{"formula": "GaCo8", "sg": "I4/mmm, no. 139", "xc": "DFT-r2SCAN", "shear modulus G [GPa]": 90, "tensile modulus [GPa]": 234}
{"formula": "ZnCdBaAs2", "sg": "Cmme, no. 67", "xc": "r2SCAN+rVV10", "shear modulus G [GPa]": 24, "tensile modulus [GPa]": 63}
{"formula": "Al4InZnAs5Te", "sg": "Pmc21, no. 26", "xc": "DFT-r2SCAN", "shear modulus G [GPa]": 37, "tensile modulus [GPa]": 93}
{"formula": "Ti2GaGeC", "sg": "P21/m", "xc": "DFT-r2SCAN", "shear modulus G [GPa]": 91, "tensile modulus [GPa]": 224}
{"formula": "Ru4TaHfSc2", "sg": "R-3m, no. 166", "xc": "DFT-r2SCAN", "shear modulus G [GPa]": 102, "tensile modulus [GPa]": 261}
{"formula": "SnLa3Sb4S12", "sg": "P1, no. 1", "xc": "r2SCAN+rVV10", "shear modulus G [GPa]": 21, "tensile modulus [GPa]": 52}
{"formula": "Li2GeSe3", "sg": "Cmc21", "xc": "r2SCAN+rVV10", "shear modulus G [GPa]": 13, "tensile modulus [GPa]": 35}
{"formula": "VAl2Li2O5", "sg": "P-1, no. 2", "xc": "DFT-r2SCAN", "shear modulus G [GPa]": 117, "tensile modulus [GPa]": 284}